Computed values

Calculations on tetragonal Pb4GeS5 [No. 79] ((001)-plane biaxial strain: -2.4%) with DFT-PBEsol yield a median energy of the optical transitions of 2.385 eV, an energy relative to the unstrained cell of 15.32 meV/atom and a mean in-plane stress, positive in tension of -4.227 GPa. With B1WC, we obtain for monoclinic AgGaSeSO8 [No. 8] a median energy of the optical transitions of 11.89 eV. With r2SCAN-L, we obtain for monoclinic Ag2HgSiSSe3 [No. 8] a median energy of the optical transitions of 4.028 eV. Calculations on rhombohedral Li7TaO6 [No. 146] (under +0.75% shear between [0001] and [11-20]) with DFT-r2SCAN yield a median energy of the optical transitions of 9.727 eV, an energy relative to the unstrained cell of 0.154 meV/atom and a shear stress of 0.601 GPa. With HSE06+BSE, we obtain for Mg2AsN3 [Cmc21] (+1.12% shear strain between [100] and [001]) a median energy of the optical transitions of 7.807 eV. Calculations on monoclinic Ca4HfPtO8 [No. 10] ((010)-plane biaxial strain: -1.5%) with DFT-PBEsol yield a median energy of the optical transitions of 7.535 eV, an energy relative to the unstrained cell of 5.278 meV/atom and a mean in-plane stress, positive in tension of -4.194 GPa. With DFT-r2SCAN, we obtain for monoclinic SrGeP2O8 [No. 12] ((001)-plane biaxial strain: -1.2%) a median energy of the optical transitions of 13.20 eV, an energy relative to the unstrained cell of 3.229 meV/atom and a mean in-plane stress, positive in tension of -3.108 GPa. Calculations on orthorhombic SrBi2S4 [No. 63] with DFT-PBEsol yield a median energy of the optical transitions of 3.325 eV.